{"compound": "chalcopyrite AgInS₂", "space_group": "I-42d, tetragonal", "system": "-0.5% axial strain in the [110] direction", "method": "HSE06", "electron band mass [mₑ]": 0.16}
{"compound": "BaMg2Si2O7", "space_group": "C2/c", "system": "+2% uniaxial strain along [100]", "method": "PBEsol", "electron band mass [mₑ]": 0.42}